Calculated properties

We ran PBE0-D3(BJ)//ωB97X-D3(BJ) on the formation of the TaCl$_{4}$(C$_{2}$H$_{4}$)⁺/Cl⁻ ion pair in electron collisions with free TaCl$_{5}$(C$_{2}$H$_{4}$) molecules (remark: not checked against measurements) and found that its thermodynamic threshold energy at 0 K is 7.03 eV.
We ran PBE0-D3(BJ)//ωB97X-D3(BJ) on the gas-phase dissociative ionization e⁻ + V(OMe) → V + OCH3⁺ (rearranged) + 2 e⁻ (remark: not checked against measurements; a ground state's spin is unsure) and found that its thermodynamic threshold energy at 0 K is 11.50 eV.